Computed values

Crystal  Case  Functional  Remark  Average initial-state Zn 1s binding energy shift of the 11 atoms coordinated by 4 O, relative to the average over all Zn atoms [eV]  Average initial-state Zn 1s binding energy shift of the 3 atoms coordinated by 5 O, relative to the average over all Zn atoms [eV]
amorphous InGaZnO_x (In/Ga/Zn molar ratio 3/1/1)  14 Zn atoms, undefected host, quenched structure no. 7  r²SCAN  not checked against measurements; a learned potential made the glass  0.00  -0.02